{"compound": "tetragonal PtNi3Ge2Si2", "space_group": "#99", "system": "biaxially strained by -3% in the (001) plane", "method": "r2SCAN meta-GGA", "density of states within about 0.2 eV of the Fermi energy [states/eV per atom]": 0.307}
{"compound": "rhombohedral NaPb", "space_group": "#166", "method": "DFT (PBEsol)", "density of states within about 0.2 eV of the Fermi energy [states/eV per atom]": 0.589, "average electron speed at the Fermi level [10⁵ m/s]": 7.797}
{"compound": "cubic KTiHf2O6", "space_group": "#225", "method": "r2SCAN meta-GGA", "density of states within about 0.2 eV of the Fermi energy [states/eV per atom]": 0.282, "spin polarization near the Fermi level [%]": 92.36, "maximum local spin moment [μB]": 1.445}
{"compound": "orthorhombic TaNb2CN2", "space_group": "#44", "system": "biaxially strained by -1.5% in the (001) plane", "method": "r2SCAN meta-GGA", "density of states within about 0.2 eV of the Fermi energy [states/eV per atom]": 0.246, "total energy per atom referenced to zero strain [meV per atom]": 9.443, "mean in-plane stress σ∥ (positive = tensile) [GPa]": -9.265}
{"compound": "rock-salt ScS", "space_group": "#225", "system": "(111) plane strained biaxially by +4.5%, remaining dimensions unchanged", "method": "DFT (PBE)", "density of states within about 0.2 eV of the Fermi energy [states/eV per atom]": 0.609, "average electron speed at the Fermi level [10⁵ m/s]": 6.332, "total energy per atom referenced to zero strain [meV per atom]": 44.01, "mean in-plane stress σ∥ (positive = tensile) [GPa]": 8.166}
{"compound": "orthorhombic Sc3NiC4", "space_group": "#71", "method": "LAK", "density of states within about 0.2 eV of the Fermi energy [states/eV per atom]": 0.197}
{"compound": "HfNb3N4", "space_group": "Imm2", "system": "+2% biaxial strain in the (100) plane", "method": "DFT (PBE)", "density of states within about 0.2 eV of the Fermi energy [states/eV per atom]": 0.359, "total energy per atom referenced to zero strain [meV per atom]": 16.57, "mean in-plane stress σ∥ (positive = tensile) [GPa]": 11.67}
{"compound": "WVSe2Te2", "system": "2D slab, uniaxial strain εxx = +3%, x ∥ shortest lattice vector", "method": "PW91", "density of states within about 0.2 eV of the Fermi energy [states/eV per atom]": 0.518}